Computed values

Compound & Space group & Functional & Result \\
\hline
Co4SiGe3 & Im-3m & PBEsol & mass density 8.627 g/cm3; average nearest-neighbour interatomic distance 2.469 angstrom; cell parameter a 5.703 angstrom; mean bond length at the Si site for 8-fold coordination 2.469 angstrom; mean bond length at the Ge site for 8-fold coordination 2.469 angstrom \\
Co$_{3}$Ni$_{5}$Ge$_{5}$Si$_{3}$ & #6 & PBE & mass density 7.343 g/cm3; average nearest-neighbour interatomic distance 2.318 angstrom; cell parameter a 5.303 angstrom; unit cell dimension b 3.344 angstrom; c 11.70 angstrom; cell angle beta (conventional cell) 90.08 ° \\
BaSrTiSnO$_{6}$ & #25 & LDA & mass density 6.417 g/cm3; average nearest-neighbour interatomic distance 2.092 angstrom; cell parameter a 5.593 angstrom; unit cell dimension b 5.616 angstrom; c 4.017 angstrom; mean bond length at the Ba site for 12-fold coordination 2.830 angstrom \\
Pt4AlGa7 & P-43m & PBEsol & mass density 10.40 g/cm3; average nearest-neighbour interatomic distance 2.554 angstrom; cell parameter a 5.913 angstrom; mean bond length at the Ga site for 4-fold coordination 2.563 angstrom; mean bond length at the Al site for 4-fold coordination 2.542 angstrom \\
MgCd4O5 & Cm & PBEsol & mass density 6.070 g/cm3; average nearest-neighbour interatomic distance 2.100 angstrom; cell parameter a 11.62 angstrom; unit cell dimension b 3.480 angstrom; c 8.601 angstrom; cell angle beta (conventional cell) 119.3 ° \\
Zr2TiSnO8 & I-4m2 & PBE & mass density 5.051 g/cm3; average nearest-neighbour interatomic distance 1.925 angstrom; cell parameter a 6.862 angstrom; c 6.662 angstrom; mean bond length at the Sn site for 4-fold coordination 1.946 angstrom; mean bond length at the Ti site for 4-fold coordination 1.821 angstrom \\
ordered Mg$_{0.5}$Zn$_{0.5}$ & #38 & PBEsol & mass density 4.125 g/cm3; average nearest-neighbour interatomic distance 2.682 angstrom; cell parameter a 4.299 angstrom; unit cell dimension b 8.456 angstrom; c 5.959 angstrom; mean bond length at the Zn site for 12-fold coordination 2.935 angstrom \\
ordered In$_{0.125}$Ga$_{0.5}$Al$_{0.375}$Sb$_{0.125}$As$_{0.875}$ & #6 & PBEsol & mass density 4.824 g/cm3; average nearest-neighbour interatomic distance 2.469 angstrom; cell parameter a 7.064 angstrom; unit cell dimension b 4.086 angstrom; c 13.57 angstrom; cell angle beta (conventional cell) 100.0 ° \\
ordered Sc$_{0.25}$Al$_{0.75}$N & #221 & PBEsol & mass density 4.108 g/cm3; average nearest-neighbour interatomic distance 2.095 angstrom; cell parameter a 4.190 angstrom; mean bond length at the Sc site for 6-fold coordination 2.095 angstrom; mean bond length at the Al site for 6-fold coordination 2.095 angstrom \\
In$_{5}$GaAs$_{2}$P$_{4}$ & #1 & r²SCAN & mass density 4.957 g/cm3; average nearest-neighbour interatomic distance 2.495 angstrom; cell parameter a 7.210 angstrom; unit cell dimension b 7.221 angstrom; c 7.224 angstrom; mean bond length at the Ga site for 4-fold coordination 2.417 angstrom \\
Cs$_{4}$BiNbBr$_{4}$Cl$_{8}$ & #12 & PBE & mass density 3.400 g/cm3; average nearest-neighbour interatomic distance 2.809 angstrom; cell parameter a 13.68 angstrom; unit cell dimension b 7.876 angstrom; c 13.74 angstrom; cell angle beta (conventional cell) 108.6 ° \\
Sn2SiGeO8 & P1 & PBE & mass density 3.434 g/cm3; average nearest-neighbour interatomic distance 1.794 angstrom; cell parameter a 5.302 angstrom; unit cell dimension b 5.311 angstrom; c 9.222 angstrom; mean bond length at the Si site for 4-fold coordination 1.640 angstrom \\
IrRu2Fe6Ni3 & Cmmm & PBEsol & mass density 10.78 g/cm3; average nearest-neighbour interatomic distance 2.437 angstrom; cell parameter a 4.223 angstrom; unit cell dimension b 12.67 angstrom; c 5.214 angstrom; mean bond length at the Ru site for 10-fold coordination 2.550 angstrom \\
CdHg3Zn4Se8 & R3m & PBE & mass density 6.211 g/cm3; average nearest-neighbour interatomic distance 2.538 angstrom; cell parameter a 8.445 angstrom; c 20.88 angstrom; mean bond length at the Cd site for 4-fold coordination 2.650 angstrom; mean bond length at the Hg site for 4-fold coordination 2.671 angstrom \\
ordered Zn$_{0.5}$Cd$_{0.5}$Ge$_{0.5}$Si$_{0.5}$O$_{3}$ & #7 & r²SCAN & mass density 6.673 g/cm3; average nearest-neighbour interatomic distance 1.876 angstrom; cell parameter a 5.032 angstrom; unit cell dimension b 5.117 angstrom; c 8.806 angstrom; cell angle beta (conventional cell) 124.7 ° \\
ordered AlAs$_{0.5}$P$_{0.5}$ & #115 & PBEsol & mass density 3.071 g/cm3; average nearest-neighbour interatomic distance 2.399 angstrom; mean bond length at the P site for 4-fold coordination 2.385 angstrom; mean bond length at the As site for 4-fold coordination 2.440 angstrom \\